DFT results

| compound | method | result |
|---|---|---|
| substitutional boron impurity at the a-Ti0.50(Si,Ge)0.50-on-Si0.5Ge0.5 contact (sample 13, atomic plane 1, Si site 1, first shell of 2 Ge and 2 Si) | r2SCAN (VASP, relaxed) | segregation energy from the bulk -0.429 eV; shift of the electron barrier 0.0505 eV; volume added by the dopant -11.2 Å³ |
| oxygen adlayer formed by exposing Pt(111) to 10 langmuirs of O2 at 450 K | PET-MAD (a learned potential) | adsorption energy of the last O atoms -0.794 eV; mean O adsorption energy -1.65 eV |
| a-Ti0.50Si0.50/Si contact sample 11 with C at interstitial site 1 of the amorphous film (1-fold coordinated by titanium) | PET-MAD (a learned potential, unrelaxed) | segregation energy from the bulk 0.36 eV |
| -3%-strained tungsten (110) surface with adsorbed O atoms | PET-MAD (a learned potential) | O adsorption energy at 1/4 ML -4.71 eV; O adsorption energy from 1/4 to 1/2 ML -4.89 eV; O adsorption energy from 1/2 to 1 ML -4.27 eV; upright O vibration at 1/4 ML 528 cm⁻¹ |
| insertion Al(CH3) + H3Si–SiH3 → H3Si–Al(CH3)–SiH3 | CCSD(T) at the basis limit | insertion barrier 86.47 kJ/mol; reaction energy -110.28 kJ/mol; singlet-triplet gap of the attacker 205.22 kJ/mol |
| C_Si in the film at the a-Ni0.50Si0.50/Si interface (sample 3, site 2, neighbors: 3 Ni, 2 Si) | r2SCAN (VASP, relaxed) | segregation energy from the bulk 1.50 eV; shift of the electron barrier -0.0951 eV; volume added by the dopant -6.40 Å³ |
| oxygen on a monolayer of Ni on Co on Ni(111) | BEEF-vdW (VASP) | O adsorption energy at 1/4 ML -1.97 eV; O adsorption energy from 1/4 to 1/2 ML -0.976 eV; O adsorption energy from 1/2 to 1 ML 0.557 eV |
| insertion AlH + H3Ge–OH → H3Ge–AlH–OH | CCSD(T) at the basis limit | binding energy of the complex 57.09 kJ/mol; insertion barrier -27.01 kJ/mol; reaction energy -261.15 kJ/mol |
| selenium impurity occupying silicon site 4 in plane 3, surrounded by 4 Si, at an amorphous Ti0.50Si0.50 contact on silicon (sample 14) | a tunnelling model on HSE06 + SOC | log10 of the contact resistivity in Ω cm² -9.38 |
| arsenic impurity occupying silicon site 1 in plane 4, surrounded by 4 Si, at an amorphous Zr0.50Si0.50 contact on silicon (sample 1) | r2SCAN (VASP, relaxed) | segregation energy from the bulk -0.519 eV; shift of the electron barrier -0.805 eV; volume added by the dopant 1.81 Å³ |
| Al_Si in the film at the a-Ti0.50Si0.50/Si interface (sample 6, site 4, neighbors: 6 Ti, 1 Si) | a tunnelling model on r2SCAN (VASP, unrelaxed) | log10 of the contact resistivity in Ω cm² -8.70 |
| (10-14) GB in Ru with C occupying interstitial site 1 and S substituting for Ru at the expanded site | PET-MAD (a learned potential) | segregation energy per defect -0.8 eV; boundary energy 0.621 J/m²; excess volume 0.811 Å |
| elementary Ge diffusion step along the Si⁰–C–O linkage (substitutional C at the Si²⁺ position) at the interface between (001)-oriented silicon and SiO2, strained by +4.0% (structural model B, entry 12, with Si–Si of 2.34 Å and Si–O–Si of 138°) | DFT-HSE06 | formation energy relative to the atom in crystalline Si 2.79 eV; energy change in the hop -2.93 eV |
| atomic oxygen on the Re monolayer supported on Ru/Pt(111) at a strain of +1.5% | r2SCAN (VASP) | O adsorption energy at 1/4 ML -3.82 eV; O adsorption energy from 1/4 to 1/2 ML -3.73 eV |
| wide sample 4 of the a-Ti0.50(Si,Ge)0.50/Si0.5Ge0.5 junction with the S-on-Si defect at film site 9 (coordination shell: 6 Ti + 2 Ge) | r2SCAN (VASP, relaxed) | segregation energy from the bulk -2.12 eV; shift of the electron barrier -0.0104 eV; volume added by the dopant 0.715 Å³ |
| S-doped Mo Σ13(320) GB (substitutional, open site + tight site) | LDA (SIESTA, on a learned potential's structure, single-ζ) | specific resistance 0.9405 fΩ m² |
| O adsorbed on a Ni/Cu/Ni(111) sandwich structure strained by +3.5% | the mean of r2SCAN and BEEF-vdW | O adsorption energy at 1/4 ML -2.75 eV; O adsorption energy from 1/4 to 1/2 ML -1.84 eV; O adsorption energy from 1/2 to 1 ML -0.3 eV; upright O vibration at 1/4 ML 472 cm⁻¹; energy of swapping the top two layers under oxygen 0.39 eV/atom |
| Sb-on-Ge defect in atomic layer 4 (site 3, next to 1 Ge and 3 Si atoms) of the Si0.5Ge0.5/amorphous Ti0.50(Si,Ge)0.50 junction, sample 4 | a tunnelling model on r2SCAN (VASP, relaxed) | log10 of the contact resistivity in Ω cm² -9.41 |
| O–Si(IV)–O pathway for silicon migration at the interface between (111) silicon and SiO2 at a strain of +4.0% (model A, around site 16, 139° and 152° Si–O–Si angles) | PET-MAD (a learned potential) | formation energy relative to the atom in crystalline Si 3.65 eV; energy change in the hop 1.11 eV |
| O adsorbed on the Nb/Mo/Nb(110) sandwich structure | the mean of r2SCAN and BEEF-vdW | O adsorption energy at 1/4 ML -4.81 eV; O adsorption energy from 1/4 to 1/2 ML -4.57 eV; change in work function at 1/4 ML 0.01 eV; upright O vibration at 1/4 ML 481 cm⁻¹; energy of swapping the top two layers under oxygen 0.59 eV/atom |
| Ga for Si in plane 3 (site 2, with 1 Ge and 3 Si as neighbours) at a contact of amorphous Ti0.33(Si,Ge)0.67 on Si0.5Ge0.5, sample 4 | a tunnelling model on HSE06 (VASP, unrelaxed, k points: 2) | log10 of the contact resistivity in Ω cm² -9.19 |
| Se-on-Ge defect in atomic layer 3 (site 3, next to 2 Ge and 2 Si atoms) of the Si0.5Ge0.5/amorphous Ti0.50(Si,Ge)0.50 junction, sample 10 | a tunnelling model on r2SCAN (VASP, relaxed) | log10 of the contact resistivity in Ω cm² -9.49 |
| O hopping along O-Si⁴⁺-NH(for O) in amorphous SiO2, model E (around 31: Si-O-Si 120° and 120°) | PET-MAD (a learned potential) | energy change in the hop -1.31 eV; migration barrier 1.81 eV |
| oxygen on Ir(111), after 3 L of O2 at 400 K | kinetic Monte Carlo on PET-MAD (a learned potential) | oxygen coverage 0.51 ML |
| Sn for Si in plane 3 (site 1, with 2 Ge and 2 Si as neighbours) at a contact of amorphous Ti0.50(Si,Ge)0.50 on Si0.5Ge0.5, sample 15 | r2SCAN (VASP, relaxed, force limit: 0.01, spin orbit: False) | segregation energy from the bulk 0.0411 eV; shift of the electron barrier -0.0332 eV; volume added by the dopant 7.48 Å³ |
| elementary thallium diffusion step from O to O past Si⁴⁺ at the interface of SiO2 with (001)-oriented silicon (structural model A, site 8, Si-O-Si bridges of 134° and 125°) | PET-MAD (a learned potential) | energy change in the hop 0.0275 eV; migration barrier 2.99 eV |
| oxygen adlayer formed by exposing Ru(0001) to 1 langmuirs of O2 at 200 K | the mean of r2SCAN and BEEF-vdW | adsorption energy of the last O atoms -2.26 eV; mean O adsorption energy -2.62 eV |
| O adsorbed on a Be/Co/Be(0001) sandwich structure strained by +4% | PET-MAD (a learned potential) | O adsorption energy at 1/4 ML -5.36 eV; O adsorption energy from 1/4 to 1/2 ML -5.35 eV; O adsorption energy from 1/2 to 1 ML -3.98 eV; upright O vibration at 1/4 ML 492 cm⁻¹ |
| C-doped Ru (10-11) GB (substitutional, tight site) | PET-MAD (a learned potential) | segregation energy per defect 0.0304 eV; boundary energy 0.435 J/m²; excess volume 0.546 Å |
| indium impurity occupying silicon site 1 in plane 3, surrounded by 4 Si, at an amorphous Ti0.50Si0.50 contact on silicon (sample 3) | PET-MAD (a learned potential, unrelaxed) | segregation energy from the bulk -0.501 eV |
| a Σ5(310) grain boundary in Mo with C in hole 1 and C in hole 3 and S for its tight atom | r2SCAN (CP2K, on a learned potential's structure) | specific resistance 1.736 fΩ m² |
| boron impurity occupying silicon site 1 in plane 4, surrounded by 4 Si, at an amorphous Ti0.50Si0.50 contact on silicon (sample 23) | PET-MAD (a learned potential, unrelaxed) | segregation energy from the bulk -0.0393 eV |